crystal  case  method  remark  surface-normal component of the infrared intensity per cell [km/mol]
α-cristobalite SiO$_2$(101) slab bearing 4.9 single silanols (≡Si-OH) per square nanometer of surface  band of the O-H stretch of weakly hydrogen-bonded OH bonded to Hf and Si (one mode per cell) at the reacting site after the step O-HfCl3* + MeOH → O-HfCl2(OMe)* + HCl (earlier: HfCl4 binds at O-H and loses Cl as HCl), cell area 1.6 nm²  r2SCAN+rVV10  not checked against measurements; the product may have lower forms  3.5